{"compound": "Nb1 Se3 Te1 W1", "space_group": "#156", "method": "BEEF-vdW", "bulk modulus [GPa]": 25}
{"compound": "Ag2 Cl6 Zr1", "space_group": "#148", "method": "PET-MAD-S 1.6+D3(BJ) (machine-learned potential)", "bulk modulus [GPa]": 21}
{"compound": "Ga1 W3", "space_group": "#223", "method": "GGA-PBEsol", "bulk modulus [GPa]": 278}
{"compound": "Na3TeO4Cl", "space_group": "P-43m", "method": "MACE-MPA-0 (machine-learned potential)", "bulk modulus [GPa]": 29}
{"compound": "Cr1 Fe3 Ni1 Pd1", "space_group": "#160", "method": "PET-OMat-S (machine-learned potential)", "bulk modulus [GPa]": 138}
{"compound": "LaCu2Ga3", "space_group": "P6/mmm", "method": "HSE", "bulk modulus [GPa]": 90}
{"compound": "MgHg2Zn5S8", "space_group": "P3m1", "method": "GGA-PBEsol", "bulk modulus [GPa]": 69}
{"compound": "N3 Sc2 Y1", "space_group": "#11", "method": "r²SCAN", "bulk modulus [GPa]": 192}
{"compound": "Be1 Cd4 Se1 Te4", "space_group": "#44", "method": "GGA-PBEsol", "bulk modulus [GPa]": 46}
{"compound": "Fe1 Ni1 Si2 Ti1", "space_group": "#119", "method": "HSE", "bulk modulus [GPa]": 196}
{"compound": "Ga2 In2 S3 Se1", "space_group": "#8", "method": "HSE06+D3(BJ)", "bulk modulus [GPa]": 37}
{"compound": "GaAlAsSb", "space_group": "P3m1", "method": "PET-MAD-S 1.6 (machine-learned potential)", "bulk modulus [GPa]": 58}
{"compound": "As1 Ca2 Hg1 N1", "space_group": "#123", "method": "GGA-PBEsol", "bulk modulus [GPa]": 71}
{"compound": "Sn3Si4Ge2C3", "space_group": "Cm", "method": "SevenNet-l3i5 (machine-learned potential)", "bulk modulus [GPa]": 85}
{"compound": "Ga1 H1 K1 P1", "space_group": "#156", "method": "PET-MAD-S 1.6 (machine-learned potential)", "bulk modulus [GPa]": 41}
{"compound": "Cu1 W2", "space_group": "#69", "method": "r²SCAN", "bulk modulus [GPa]": 256}
{"compound": "Zr2WIn", "space_group": "P4/mmm", "method": "GGA-PBEsol", "bulk modulus [GPa]": 132}
{"compound": "Lu1 N4 Sc3", "space_group": "#187", "method": "GGA-PBEsol", "bulk modulus [GPa]": 164}
{"compound": "YScOSe2", "space_group": "P4/nmm", "method": "GGA-PBEsol", "bulk modulus [GPa]": 76}
{"compound": "O8 P2 Sr1 Zr1", "space_group": "#12", "method": "MACE-MPA-0 (machine-learned potential)", "bulk modulus [GPa]": 60}
{"compound": "C2 Ta1 V2", "space_group": "#71", "method": "HSE", "bulk modulus [GPa]": 258}
{"compound": "C11b Ti2Pd", "method": "GGA-PBEsol", "bulk modulus [GPa]": 156}
{"compound": "La4 S2 Se1 Sn1", "space_group": "#119", "method": "GGA-PBEsol", "bulk modulus [GPa]": 71}
{"compound": "Pt1 Rh2 Ru3", "space_group": "#156", "method": "SevenNet-l3i5 (machine-learned potential)", "bulk modulus [GPa]": 277}